According to r2SCAN meta-GGA, a Ga atom (bonded to 4 O; 3.16 Å from the defect) at an O vacancy holding one H (charge -1; as H on metal; the missing O was bonded to 2 Ga and 1 Zn; nearest metals Ga at 2.0 Å, Ga at 2.2 Å, In at 2.6 Å, Zn at 2.6 Å and Ga at 3.3 Å) in amorphous InGaZnO4 of low density (5.24 g/cm³) (remark: not checked against measurements; a learned potential made the glass; it may ionize in a larger cell; metals trap two of the electrons, and in HSE06 such forms are almost never as stable as charge +1; without the cell's charged background, about 0.2 eV higher per unit of positive charge; with the core hole its sign may differ) has an initial-state chemical shift of the Ga 1s binding energy from its mean in the defect-free film of 0.06 eV and a ΔE_B(Ga 1s, initial state) with respect to the same site in the defect-free cell of -0.03 eV.